compound; space group; system; method; energy of formation [eV]
Hf2SSeTe2; P3m1; neutral F interstitial, 24-atom cell, from the pure elements; PBE+D3(BJ); -2.69